Simulation summary

amorphous In-Ga oxide (In:Ga = 2:1), In atom (with a share of the trapped electrons; neighbours O at 2.12, 2.16, 2.24 and 2.29 Å; nearest metal In at 3.07 Å; 1.69 Å from the defect) at an O vacancy (charge 0; the missing O was bonded to 4 In; nearest metals In at 1.7 Å, In at 1.9 Å, In at 2.3 Å, In at 2.4 Å and Ga at 3.5 Å) by r2SCAN (remark: not checked against measurements; a learned potential made the glass; it may ionize in a larger cell; with the core hole its sign may differ) -> In 1s XPS binding energy shift (initial-state approximation) referenced to the mean of all In sites in the defect-free film 0.62 eV, initial-state In 1s core-level binding energy shift relative to the same atom in the defect-free structure 0.46 eV
a-InZnO (In:Zn = 2:1), In atom (neighbours O at 2.12, 2.20, 2.22, 2.26 and 2.44 Å; H at 1.81 Å; nearest metal Zn at 3.19 Å; 1.8 Å from the defect) at interstitial H (charge -1; as H on metal; nearest metals In at 1.8 Å, Zn at 2.2 Å, Zn at 2.5 Å, In at 2.7 Å and In at 3.0 Å) by r2SCAN (remark: not checked against measurements; a learned potential made the glass; usually not the lowest form at this charge; includes a lasting rearrangement of the glass; without the cell's charged background, about 0.2 eV higher per unit of positive charge; with the core hole its sign may differ) -> In 1s XPS binding energy shift (initial-state approximation) referenced to the mean of all In sites in the defect-free film -0.03 eV, initial-state In 1s core-level binding energy shift relative to the same atom in the defect-free structure -0.14 eV
a-InGaZnO4 model prepared by cooling at 270 K/ps, In atom (bonded to 6 O; 3.64 Å from the defect) at an O vacancy with one H 4.0 Å away (charge +1; as H on metal; the missing O was bonded to 1 In and 2 Zn; the metals nearest to the vacant site are Zn at 1.8 Å, In at 2.2 Å, Zn at 2.3 Å, In at 2.8 Å and Ga at 3.1 Å) by r2SCAN (remark: not checked against measurements; a learned potential made the glass; includes a lasting rearrangement of the glass; without the cell's charged background, about 0.2 eV higher per unit of positive charge; with the core hole its sign may differ) -> In 1s XPS binding energy shift (initial-state approximation) referenced to the mean of all In sites in the defect-free film 0.47 eV, initial-state In 1s core-level binding energy shift relative to the same atom in the defect-free structure 0.26 eV
amorphous In-Ga-Zn oxide (In:Ga:Zn = 3:1:1), In atom (bonded to 6 O; 2.91 Å from the defect) (the lower in shift of 2 such) at interstitial H (charge +1; as a hydroxyl; nearest metals Ga at 2.4 Å, In at 2.6 Å, Ga at 2.6 Å, In at 2.9 Å and In at 2.9 Å) by r2SCAN (remark: not checked against measurements; a learned potential made the glass; without the cell's charged background, about 0.2 eV higher per unit of positive charge; with the core hole its sign may differ) -> In 1s XPS binding energy shift (initial-state approximation) referenced to the mean of all In sites in the defect-free film -0.05 eV, initial-state In 1s core-level binding energy shift relative to the same atom in the defect-free structure 0.16 eV
In-Ga-Zn oxide (amorphous, 5:1:3 metal atomic ratio), In atom (bonded to 6 O; 3.89 Å from the defect) at an O vacancy holding one H (charge +1; as H on metal; the missing O was bonded to 2 In and 2 Zn; nearest metals Zn at 1.9 Å, Zn at 2.0 Å, In at 2.2 Å, In at 2.4 Å and Ga at 3.3 Å) by r2SCAN (remark: not checked against measurements; a learned potential made the glass; without the cell's charged background, about 0.2 eV higher per unit of positive charge; with the core hole its sign may differ) -> In 1s XPS binding energy shift (initial-state approximation) referenced to the mean of all In sites in the defect-free film -0.44 eV, initial-state In 1s core-level binding energy shift relative to the same atom in the defect-free structure -0.01 eV
amorphous In-Ga-Zn oxide (In:Ga:Zn = 2:1:3), In atom (bonded to 4 O; 3.95 Å from the defect) at an O vacancy (charge +2; the missing O was bonded to 3 In and 1 Ga; nearest metals In at 2.2 Å, In at 2.3 Å, In at 2.5 Å, Ga at 2.6 Å and Ga at 3.1 Å) by r2SCAN (remark: not checked against measurements; a learned potential made the glass; without the cell's charged background, about 0.2 eV higher per unit of positive charge; with the core hole its sign may differ) -> In 1s XPS binding energy shift (initial-state approximation) referenced to the mean of all In sites in the defect-free film 0.64 eV, initial-state In 1s core-level binding energy shift relative to the same atom in the defect-free structure 0.11 eV